Calculated properties

With DFT-HSE06, we obtain for Na-site Sr in NaH (I4/mmm) ((001)-oriented, in-plane biaxial strain of +1%, 1 of 16 sites doped) a computed largest E_g near the Fermi energy of 4.022 eV and a computed energy gap between occupied and unoccupied states of 0.000 eV.
With HSE03, we obtain for a neutral S vacancy in 1T-HfS2 (P-3m1) (under +3% of biaxial strain in the (0001) plane, 27-atom cell) a computed largest E_g near the Fermi energy of 1.616 eV and a computed energy gap between occupied and unoccupied states of 0.145 eV. In experiments on HfS2 (P-3m1), the band gap is 1.96 eV (n-type).